DFT results

Co₃Fe₁₄Er₂ [R3̄m] by r2SCAN meta-GGA (remark: 4f moments left out) => net magnetization 2.2 Bohr magnetons per atom
La2PtSe4 [P21/c] by r²SCAN+rVV10 => net magnetization 0.0 Bohr magnetons per atom
Al₃ScO₆ [Pca2₁] by r2SCAN meta-GGA => net magnetization 0.0 Bohr magnetons per atom
In₂PdGeTe₅ [P3m1] by r²SCAN+rVV10 => net magnetization 0.0 Bohr magnetons per atom